Simulation summary

With HSE06, we obtain for SrCrHO$_2$ in P4/mmm a computed smallest direct gap of 2.69 eV.